DFT results

BaRhTeO$_6$ [P312], (11-20) surface, slab thickness = 10.5 Å | r²SCAN | maximum local spin moment: 0.000 μB
Zr2TiVS8 [P-3m1], neutral Ti-on-Zr antisite, 36-atom cell | r2SCANh (remark: doubtful: the cells may differ in a second way, such as a distortion that only some of them made, so their differences needn't come from the stated change) | maximum local spin moment: 1.436 μB
Sc$_8$Cu$_8$PO$_{15}$ [P3m1] | WC | maximum local spin moment: 0.474 μB
LiMnIrO$_6$ [P312], (11-20) surface, slab thickness = 5.0 Å | r²SCAN | maximum local spin moment: 1.569 μB
neptunium triiodide [Cmcm], nanosheet, number of layers: 1 | r2SCAN+D3(BJ) | maximum local spin moment: 3.867 μB
CsCaMnCl$_6$ [C2] | SCAN | maximum local spin moment: 3.785 μB
Ba$_3$NiO$_4$ [R-3c], Ni-site Ti (Ti$_{\mathrm{Ni}}$), 1 in every 4 substituted | r²SCAN (remark: doubtful: the run may have ended in a false, metastable or unconverged electronic or spin state) | maximum local spin moment: 1.313 μB
RbKMnF$_6$ [F-43m], (110) surface, slab thickness = 5.9 Å | vdW-DF-C09 | maximum local spin moment: 2.595 μB
RbAmCO$_5$ [P6$_3$/mmc] | r²SCAN | maximum local spin moment: 3.454 μB
FrTl3I4 [Cmmm], neutral Tl-on-I antisite (next to 1 Fr and 5 Tl), 32-atom cell | BEEF-vdW (remark: doubtful: differences from other cells or methods may come from unequal k-meshes, smearings or other settings) | maximum local spin moment: 0.261 μB
VPt$_3$S$_4$Se$_4$ [Pm], nanosheet, number of layers: 1 | r2SCAN+D3(BJ) | maximum local spin moment: 1.263 μB
CoAl [P3m1], (11-20) surface, 5.3 Å film | r²SCAN | maximum local spin moment: 1.914 μB